{"compound": "CaZrP", "space_group": "P4/nmm", "system": "(100) surface, 14.4 Å film", "method": "HSE", "work function Φ [eV]": 3.5}